First-principles data

compound	case	method	remark	nuclear quadrupole coupling constant C_Q of ⁷¹Ga [MHz]	quadrupolar asymmetry parameter ηQ
InGaZnO4 (amorphous, quench rate = 270 K/ps)	Ga atom (neighbours O at 1.79, 1.89, 1.94, 2.06 and 2.11 Å; nearest metal Ga at 2.97 Å; 2.51 Å from the defect) at interstitial H (charge +1; as a hydroxyl; nearest metals Ga at 2.5 Å, Ga at 2.6 Å, Ga at 2.7 Å, In at 2.8 Å and Zn at 2.8 Å)	r2SCAN	such values missed their lab check; a learned potential made the glass; the sign means little, as η is near 1	16.3	0.90